Simulation summary

La6Al14Sn18Ge2Sb19 [P-3m1]
functional: DFT-PBEsol
shear modulus: 25 GPa
Young's modulus: 65 GPa

YIrN2 [R-3m]
functional: DFT-r2SCAN
shear modulus: 169 GPa
Young's modulus: 416 GPa

Nb2MoO8 [P2_1]
functional: DD-r2SCANH with spin-orbit coupling
excess of the least direct gap over the band gap by DD-r2SCANH: 0.05 eV

MgZn3N2I2 [Pbca], temperature: 300
functional: r2SCAN+rVV10
share of the heat-carrying phonons' scattering that is by four-phonon collisions at 300 K by the Boltzmann equation in r2SCAN: 20.2 %
free path beyond which half of the heat is carried at 300 K by the Boltzmann equation in r2SCAN: 2.2 nm

dimolybdenum trioxide [Pbcn]
functional: r2SCAN+U
remark: without scattering by spins
lattice thermal conductivity along a at 300 K by the Boltzmann equation in r2SCAN+U: 23.54 W/(m K)
lattice thermal conductivity along b at 300 K by the Boltzmann equation in r2SCAN+U: 23.45 W/(m K)
lattice thermal conductivity along c at 300 K by the Boltzmann equation in r2SCAN+U: 26.99 W/(m K)
lattice thermal conductivity in its best direction at 300 K by the Boltzmann equation in r2SCAN+U: 26.99 W/(m K)
mean lattice thermal conductivity with one isotope of each element at 300 K by the Boltzmann equation in r2SCAN+U: 26.05 W/(m K)

NaPrSnSe3 [P3m1]
functional: r2SCAN+rVV10
formation energy: -1.42 eV/atom

BaCo2(PO4)2 [R-3]
functional: r2SCAN+U
remark: the magnetic order is undecided
largest atomic moment: 2.63 μB
magnetisation: 0.44 T
lead of parallel spins over the best other order: 0.0 meV per magnetic atom

Sr4PtBi2 [I-42d]
functional: r2SCAN+rVV10
bulk modulus: 35 GPa

lithium fluoride (1 0 0) [Fm-3m]
functional: DFT-r2SCAN
surface energy: 0.43 J/m2
measured: surface energy = 0.34 J/m² (NaCl structure, (100) face)

BaCo2Al9 (21-30) [P6/mmm], non-spin-polarized
functional: DFT-r2SCAN
surface energy: 1.50 J/m2

RaNiO3 [P6_3/mmc]
functional: DFT-HSE06
formation energy: -1.68 eV/atom

Tl2CdSiTe4 [I-42m], temperature: 600, bands: hse06, carriers: electrons, doping: 19
functional: perturbation theory (r2SCAN)
electronic permittivity, as AMSET was given it: 10.6

chalcopyrite copper aluminium disulphide [I-42d], temperature: 300, mass of: Al, mass: 63.5
functional: Boltzmann equation in the hybrid HSE06, with Al's mass set to 63.5
share of the lattice thermal conductivity that is tunnelling between modes at 300 K by the Boltzmann equation in HSE06, with one element's mass changed: 1.82 %
share of the heat-carrying phonons' scattering that is by four-phonon collisions at 300 K by the Boltzmann equation in HSE06, with one element's mass changed: 14.6 %
free path beyond which half of the heat is carried at 300 K by the Boltzmann equation in HSE06, with one element's mass changed: 197.2 nm
lattice thermal conductivity along a at 300 K by the Boltzmann equation in HSE06, with one element's mass changed: 7.67 W/(m K)
lattice thermal conductivity along b at 300 K by the Boltzmann equation in HSE06, with one element's mass changed: 7.67 W/(m K)
lattice thermal conductivity along c at 300 K by the Boltzmann equation in HSE06, with one element's mass changed: 8.05 W/(m K)

T2-MgAl2C2
functional: DFT-r2SCAN
shear modulus: 101 GPa
Young's modulus: 245 GPa

Gd2FeOsB4 [P2_1/m]
functional: DFT-r2SCAN
magnetic moment: 1.52 μB/atom

HfSnO4 [Pmn2_1]
functional: DFT-HSE06
lattice thermal conductivity along a at 300 K by the Boltzmann equation in HSE06: 34.01 W/(m K)
lattice thermal conductivity along b at 300 K by the Boltzmann equation in HSE06: 17.32 W/(m K)
lattice thermal conductivity along c at 300 K by the Boltzmann equation in HSE06: 18.90 W/(m K)
free path beyond which half of the heat is carried at 300 K by the Boltzmann equation in HSE06: 75.4 nm
mean lattice thermal conductivity with one isotope of each element at 300 K by the Boltzmann equation in HSE06: 23.86 W/(m K)
share of the heat-carrying phonons' scattering that is by four-phonon collisions at 300 K by the Boltzmann equation in HSE06: 3.7 %

Te2Se [P2/c]
functional: DFT-HSE06
computed least direct gap: 1.47 eV

Fe8Co3Pt (1 0 0) [I4/mmm]
functional: DFT-r2SCAN
surface energy: 2.46 J/m2

Pb2MnO4 [P4_2/mbc]
functional: DFT-r2SCAN
shear modulus: 18 GPa
Young's modulus: 49 GPa

Ag3Ge5As6 [I-43m]
functional: DFT-r2SCAN
density: 6.12 g/cm³
energy above competing phases: 20 meV/atom
cohesive energy: 3.26 eV/atom

V3CAs (1 3 0) [Cmcm]
functional: DFT-r2SCAN
surface energy: 1.35 J/m2

Li3AuCdAlAs3 (1 1 1) [C222_1], alt. termination
functional: DFT-r2SCAN
surface energy: 0.55 J/m2

ordered Hg0.5Zn0.5I2 [I-4]
functional: DFT-r2SCAN
shear modulus: 5 GPa
Young's modulus: 13 GPa

Gd2CoIrB4 [P21/m]
functional: r2SCAN+rVV10
shear modulus: 115 GPa
Young's modulus: 282 GPa